Calculated properties

When a nearest-neighbor P_Si–Hᵢ pair in zircon (ZrSiO₄) (charge state -2, C1 symmetry) is calculated with PBEsol at r2SCAN's lattice (remark: the structure may be metastable in r2SCAN), the bond length H-P (at the defect) is 1.414 Å.

When Mg on In's site next to interstitial H in zinc-blende InP in F-43m (charge 0, C3v symmetry) is calculated with RPBE at r2SCAN's lattice (remark: the cell may be too small), the bond length H-P (at the defect, 64-site cell, one k-point) is 1.418 Å and the bond length Mg-H (at the defect, 64-site cell, one k-point) is 2.047 Å.